Simulation summary

PBEsol gives a neutral Zr vacancy (VZr) in Y2ZrInO in P4/mmm (30-atom supercell) a density of states within about 0.4 eV of the Fermi level of 0.660 states/eV per atom.

PBEsol gives WTiSi2C4 in P3m1 a density of states within about 0.2 eV of the Fermi level of 0.292 states/eV per atom.

MS0 predicts that a neutral native O interstitial (O_i) in Cd6SnO8 in Fm-3m (30-atom supercell) has a calculated widest gap near the Fermi level of 0.245 eV and a calculated gap between filled and empty levels of 0.245 eV.

r2SCAN-L gives the (010) surface of ScCoP in Pnma (9.3 Å film) a density of states within about 0.2 eV of the Fermi level of 0.706 states/eV per atom.

MACE-MPA-0 (machine-learned potential) predicts that Na2MgCoF6 in R3 has a volume of 12.4 Å³/atom.

HSE06 predicts that MgPd3Cu2(10-10) in P-3m1 (film 3.7 angstroms in thickness) (remark: doubtful: it includes the strain energy of another functional's geometry) has a surface energy of 1.56 J/m2.

LDA gives I substituting for Te in Be2SeTe in I-42d (1 in 16) (remark: doubtful: it includes the strain energy of another functional's geometry) a substitution energy of 1.20 eV.

HSE06 predicts that Si substituting for N (site 2 of 4) in AlB2N2P in P3m1 (6.25% Si) has a density of states within about 0.4 eV of the Fermi level of 0.072 states/eV per atom.

r²SCAN predicts that IrCo3Ni(11-20) in R3m (film 6.4 angstroms in thickness) has a density of states within about 0.2 eV of the Fermi level of 0.916 states/eV per atom, a spin polarisation near the Fermi level of -51.44 % and a largest spin moment on one atom of 2.130 μB.

r²SCAN predicts that Pd-site Au (AuPd) (site 1 of 3) in Ca6Pd5 in C2/m (1-in-15 replacement) has a density of states within about 0.4 eV of the Fermi level of 0.366 states/eV per atom.

HSE06 predicts that RuRh4Pt4(100) in I4/mmm (film 4.1 angstroms in thickness) (remark: doubtful: it includes the strain energy of another functional's geometry) has a surface energy of 2.32 J/m2.

r2SCAN+D3(BJ) predicts that a neutral Sb vacancy (VSb) in antimony monophosphide in R3m (32-atom supercell) has a mean outward shift of the defect site's first shell of neighbours of 0.024 Å and a largest shift of a host atom of 0.113 Å.

r²SCAN predicts that HgZnO2 in R-3m has a lattice constant a of 3.207 Å, a lattice constant c of 18.12 Å, a density of 9.195 g/cm³, a mean distance to the nearest neighbour of 2.019 Å and a shortest distance between two atoms of 1.985 Å.

Stillinger-Weber (force field) predicts that Hg3Zn2Te5 in C2 (remark: without LO-TO splitting) has a top optical phonon of 262 cm-1.

PBEsol gives CoPt4 in I4/m a lattice constant a of 6.093 Å, a lattice constant c of 3.847 Å, a density of 19.52 g/cm³, a mean distance to the nearest neighbour of 2.692 Å and a shortest distance between two atoms of 2.686 Å.

SevenNet-l3i5 (machine-learned potential) gives Co2PdNi2 in R3m a shear modulus (Hill average) of 77.74 GPa, a Young's modulus (Hill average) of 205.4 GPa, an elastic constant C11 of 327.1 GPa, an elastic constant C12 of 143.5 GPa, an elastic constant C13 of 114.2 GPa and an elastic constant C33 of 324.3 GPa.

BEEF-vdW gives Hf3Mn2Pd in P4/mmm a density of states within about 0.2 eV of the Fermi level of 0.495 states/eV per atom.

r²SCAN gives a neutral Rh-on-Cu antisite (RhCu) in RhPdCuIn in F-43m (32-atom supercell) a mean outward shift of the defect site's first shell of neighbours of 0.032 Å and a largest shift of a host atom of 0.047 Å.

HISS gives a neutral Ta vacancy (14-fold site) in TiTa in P4/mmm (32-atom cell) a density of states within about 0.4 eV of the Fermi level of 1.025 states/eV per atom.

r2SCAN+SOC predicts that Cu-site Pd (PdCu) in Nb2CuAl3 in P63/mmc (x_Pd = 25%) has a density of states within about 0.4 eV of the Fermi level of 0.345 states/eV per atom.

HISS predicts that Ti2FePtSb2(110) in I-42d (film 6.4 angstroms in thickness) has a calculated band gap of 0.82 eV.

PET-OMat-S (machine-learned potential) predicts that Rh3Ni in Pm-3m has an energy of formation of 0.05 eV/atom.

HSE06 gives Ge-site Rh (RhGe) in rhombohedral germanium(II) telluride (1-in-16 replacement) a calculated gap between filled and empty levels of 0.000 eV.

r²SCAN gives MnSe2O5(001) in C2/c (film 12.7 angstroms in thickness) a surface energy of 0.24 J/m2.

PBEsol gives InAg6Al in P4/mmm a reflectance at 589 nm of 78.67 %, an extinction coefficient at 589 nm of 4.080 and an extinction coefficient at 193 nm of 1.583.

r²SCAN predicts that a neutral P vacancy (VP) (site 1 of 2) in Al4NP3 in Amm2 (32-atom supercell) has a calculated widest gap near the Fermi level of 0.279 eV and a calculated gap between filled and empty levels of 0.000 eV.

LDA predicts that In-site Ta (TaIn) in indium mononitride (1-in-18 replacement) has a calculated gap between filled and empty levels of 0.000 eV.

SevenNet-0 (machine-learned potential) predicts that IrBiSb(100) in P21/c (film 18.3 angstroms in thickness) has a surface energy of 0.46 J/m2.

r²SCAN gives neutral H at an interstitial site (H_i) in Ca6AuAg in I4/mmm (32-atom supercell) a largest shift of a host atom of 0.125 Å.

r²SCAN predicts that RhCo3Pt(11-20) in R3m (film 5.2 angstroms in thickness) has a density of states within about 0.2 eV of the Fermi level of 0.854 states/eV per atom, a spin polarisation near the Fermi level of -51.19 % and a largest spin moment on one atom of 2.153 μB.

HSE06 predicts that Mo-site W (WMo) (site 1 of 2) in lithium aluminum molybdate in P-1 (1-in-8 replacement) (remark: doubtful: two programs disagree under PBEsol) has a substitution energy of -0.70 eV.

PET-OMAD-S (machine-learned potential) gives Pd3Tl2S2 in R-3m a shear modulus (Hill average) of 21.71 GPa, a Young's modulus (Hill average) of 58.53 GPa, an elastic constant C11 of 92.70 GPa, an elastic constant C12 of 58.49 GPa, an elastic constant C13 of 43.78 GPa and an elastic constant C33 of 100.2 GPa.